{"formula": "an O vacancy near the interface of Hf0.5Zr0.5O2/SiO2 on Si(001)", "case": "1.1 Å into the amorphous Hf0.5Zr0.5O2 from interface 2, the first interface of SiO2 with Hf0.5Zr0.5O2, at a site bonded to 1 Hf + 2 Zr", "xc": "HSE06", "remark": "one site in one model; not converged with the cell's size; a lower structure may be missing; this method missed its lab check", "effective Hubbard correlation energy U of the defect at charge +1 [eV]": 0.00}
{"formula": "interstitial O near the interface of amorphous Hf0.5Zr0.5O2 on amorphous SiO2", "case": "1.2 Å into the amorphous Hf0.5Zr0.5O2 from interface 1, bonded to 3 Zr at charge +1, bonded to 3 Zr at charge -2", "xc": "HISS", "remark": "one site in one model; includes a wider rearrangement of the stack; the defect moves or rebonds away from this site; not converged with the cell's size; the same calculation in HSE06 missed its lab check", "effective Hubbard correlation energy U of the defect at charge 0 [eV]": 1.81, "effective Hubbard correlation energy U of the defect at charge -1 [eV]": -0.67}
{"formula": "interstitial O in amorphous InGaZnO4 of low density (4.75 g/cm³)", "case": "at a site where it rests at charge 0 as a peroxide ion, with O bonded to Ga at 1.90 Å, In at 2.28 Å, and O bonded to Zn at 2.15 Å, In at 2.25 Å, In at 2.26 Å", "xc": "HSE06", "remark": "a learned potential made the glass; not checked against measurements, and a related check on crystals missed; a single hole may be bound too weakly; one site in one model; includes a lasting rearrangement of the glass; a lower form of another sort isn't counted", "effective correlation energy U_eff [eV]": -1.09}
{"formula": "an O vacancy near the interface of orthorhombic HfO2(100) on amorphous Al2O3", "case": "5.9 Å into the orthorhombic HfO2 from interface 1, at a site bonded to 3 Hf", "xc": "HISS", "remark": "one site in one model; the same calculation in HSE06 missed its lab check", "effective Hubbard correlation energy U of the defect at charge 0 [eV]": 1.25, "effective Hubbard correlation energy U of the defect at charge -1 [eV]": -0.15}
{"formula": "interstitial H near the interface of Si3N4 on the polar faces of GaN", "case": "4.9 Å into the GaN from interface 2, the N face, (000-1), of GaN against Si3N4, bonded to 1 N at charge +1, bonded to 3 Ga at charge -1", "xc": "r²SCAN", "remark": "one site in one model; the same calculation in HSE06 missed its lab check", "effective Hubbard correlation energy U of the defect at charge 0 [eV]": -2.24}
{"formula": "interstitial hydrogen near the HfSiO4/Si(001) heterointerface", "case": "0.2 Å into the amorphous HfSiO4 from interface 2, the lower (001) face of Si against HfSiO4, bonded to 2 Si at charge +1, bonded to 1 Si at charge -1", "xc": "HISS", "remark": "one site in one model; the same calculation in HSE06 missed its lab check", "effective Hubbard correlation energy U of the defect at charge 0 [eV]": 0.46}
{"formula": "an O vacancy near the interface of SiO2 on Si(001) (model 3)", "case": "4.2 Å into the amorphous SiO2 from interface 1, at a site bonded to 2 Si", "xc": "HSE06", "remark": "one site in one model; this method missed its lab check", "effective Hubbard correlation energy U of the defect at charge +1 [eV]": -2.15}
{"formula": "interstitial oxygen near the interface between amorphous Al2O3 and the underlying amorphous SiO2", "case": "2.6 Å into the amorphous Al2O3 from interface 1, bonded to 1 Al + 1 Si at charge +1, bonded to 1 Al + 1 Si at charge -2", "xc": "HSE06", "remark": "one site in one model; includes a wider rearrangement of the stack; the defect moves or rebonds away from this site; not converged with the cell's size; its depth differs with its charge; this method missed its lab check", "effective Hubbard correlation energy U of the defect at charge 0 [eV]": -0.12}
{"formula": "interstitial O near the interface of SiO2 on the polar faces of 4H-SiC", "case": "2.2 Å into the 4H-SiC from interface 2, the C face, (000-1), of 4H-SiC against SiO2, bonded to 3 Si at charge +2, bonded to 1 C + 2 Si at charge -2", "xc": "TASK", "remark": "one site in one model; involves a charge that breaks a bond of the interface's own; the same calculation in HSE06 missed its lab check", "effective Hubbard correlation energy U of the defect at charge -1 [eV]": 0.19}
{"formula": "gallium vacancy in the vicinity of the interface between a pseudomorphic Al0.25Ga0.75N layer and GaN(0001)", "case": "1.0 Å into the Al0.25Ga0.75N from interface 2, the N face, (000-1), of GaN against Al0.25Ga0.75N, at a site bonded to 4 N", "xc": "HSE06", "remark": "one site in one model; this method missed its lab check", "effective Hubbard correlation energy U of the defect at charge -1 [eV]": 0.40, "effective Hubbard correlation energy U of the defect at charge -2 [eV]": 0.39}
{"formula": "interstitial H near the interface of pseudomorphic Ge on Si(001)", "case": "6.8 Å into the Si from interface 1, bonded to 2 Si at charge +1, bonded to 1 Si at charge -1", "xc": "r²SCAN", "remark": "one site in one model; the same calculation in HSE06 missed its lab check", "effective Hubbard correlation energy U of the defect at charge 0 [eV]": -0.15}
{"formula": "a Ga vacancy near the interface of Al2SiO5 on GaN(0001)", "case": "4.1 Å into the GaN from interface 2, the N face, (000-1), of GaN against Al2SiO5, at a site bonded to 4 N", "xc": "r²SCAN", "remark": "one site in one model; the defect moves or rebonds away from this site; includes a wider rearrangement of the stack; not converged with the cell's size; an unsure charge correction; the same calculation in HSE06 missed its lab check", "effective Hubbard correlation energy U of the defect at charge +3 [eV]": 0.48}
{"formula": "H interstitial near the amorphous HfO2/monolayer WS2 interface", "case": "0.4 Å into the monolayer WS2 from interface 2, bonded to 1 O at charge +1, bonded to 1 Hf at charge -1", "xc": "HSE06+D3(BJ)", "remark": "one site in one model; this method missed its lab check", "effective Hubbard correlation energy U of the defect at charge 0 [eV]": -2.94}
{"formula": "substitutional N at the O site in a-InGaZnO with In:Ga:Zn = 2:2:1", "case": "at an O site originally bonded to Ga at 1.86 Å, Ga at 1.92 Å, In at 2.17 Å", "xc": "r²SCAN", "remark": "a learned potential made the glass; not checked against measurements, and a related check on crystals missed; a single hole may be bound too weakly; one site in one model", "effective correlation energy U_eff [eV]": -0.03}
{"formula": "interstitial O near the interface of Al2O3 on Al0.25Ga0.75N(0001)", "case": "4.8 Å into the Al0.25Ga0.75N from interface 1, the Ga face, (0001), of Al0.25Ga0.75N against Al2O3, bonded to 2 Al + 2 Ga at charge +2, bonded to 3 Al at charge -2", "xc": "HISS", "remark": "one site in one model; includes a wider rearrangement of the stack; the defect moves or rebonds away from this site; the same calculation in HSE06 missed its lab check", "effective Hubbard correlation energy U of the defect at charge +1 [eV]": -0.42, "effective Hubbard correlation energy U of the defect at charge 0 [eV]": 2.82, "effective Hubbard correlation energy U of the defect at charge -1 [eV]": -1.22}
{"formula": "near-interfacial Si-site C in the Al2O3/4H-SiC(0001) system", "case": "0.6 Å into the 4H-SiC from interface 2, the C face, (000-1), of 4H-SiC against Al2O3, at a site bonded to 4 C", "xc": "r²SCAN", "remark": "one site in one model; includes a wider rearrangement of the stack; the same calculation in HSE06 missed its lab check", "effective Hubbard correlation energy U of the defect at charge +1 [eV]": 0.27, "effective Hubbard correlation energy U of the defect at charge 0 [eV]": -0.79}